Computed values

DFT (PBEsol) gives ordered Ge2.5Si0.5N4 (space group F-43m, No. 216) ((111)-plane biaxial strain: +1.5%, cell clamped out of plane) a calculated smallest direct gap of 1.722 eV.
MN12-SX predicts that Mg3BN3 (space group P4/mmm, No. 123) (+0.8% (001) biaxial strain) has a calculated smallest direct gap of 1.478 eV.
HSE06 hybrid DFT predicts that TiSiO4 (space group Cmmm, No. 65) (under an applied pressure of 5 GPa) has a calculated smallest direct gap of 2.688 eV.
HSE06 hybrid DFT gives ordered CsBa0.25Sr0.75Bi (space group I-42m, No. 121) a calculated smallest direct gap of 1.222 eV.
HSEsol+SOC gives ordered LiBa0.5Sr0.5Sb (space group P-3m1, No. 164) a calculated smallest direct gap of 1.258 eV and a hole mass (harmonic mean over directions) of 0.181 m_e.
HSE06 hybrid DFT predicts that scandium zinc oxide (Sc2ZnO4) (space group R3m, No. 160) (under an applied pressure of 4 GPa) has a calculated smallest direct gap of 4.824 eV.
HSE06 hybrid DFT gives ordered CdSnP1.5Sb0.5 (space group C2, No. 5) (+1.5% (010) biaxial strain) a calculated smallest direct gap of 0.682 eV.
HSEsol gives MgBeGe2P4 (space group I-4, No. 82) (cell parameters taken from MgBeSn2P4) a calculated smallest direct gap of 1.722 eV.